Simulation summary

We ran r2SCAN+rVV10 on AuCu<sub>2</sub>CsTe<sub>2</sub> (No. 12) and found that its total magnetic moment per atom is 0.00 μB/atom.
When K3Sb2 (P4/mbm) is calculated with DFT (r2SCAN), the total magnetic moment per atom is 0.08 μB/atom.
We ran DFT (r2SCAN) on Cu<sub>4</sub>KSe<sub>3</sub> (No. 123) and found that its total magnetic moment per atom is 0.00 μB/atom.
We ran r2SCAN+rVV10 on Rb4Tl3In3 (Imm2) and found that its total magnetic moment per atom is 0.00 μB/atom.